At the r2SCAN level, an O vacancy near the interface of HfO2 on In-terminated InP(001) (0.3 Å into the amorphous HfO2 from interface 1, the upper cation-terminated (001) face of InP against HfO2, at a site bonded to 1 Hf + 2 In) (remark: one site in one model; one charge is only metastable; includes a wider rearrangement of the stack; not converged with the cell's size; a lower structure may be missing; the same calculation in HSE06 missed its lab check) shows a +2/+1 CTL relative to the InP VBM of 1.74 eV and a +2/0 CTL relative to the InP VBM of 1.24 eV.